Crystal & Functional & Result \\
\hline
Ni(PF$_3$)$_2$ adsorbed on the Al-terminated Ni$_2$Al$_3$(10$\bar{1}$1) surface & rev-vdW-DF2 & shortest Ni–Al bond length between adsorbate and surface 2.41 Å; internal Ni-P bond length of the adsorbate 2.07 Å; d$_{max}$(F-P) within the adsorbate 1.60 Å \\
NiI adsorbed on the Al-terminated NiAl(100) surface & rev-vdW-DF2 & shortest Ni–Al bond length between adsorbate and surface 2.36 Å; minimum Ni(ads)-Ni(surf) bond distance 2.75 Å; shortest I–Al bond length between adsorbate and surface 2.77 Å; internal Ni-I bond length of the adsorbate 2.51 Å \\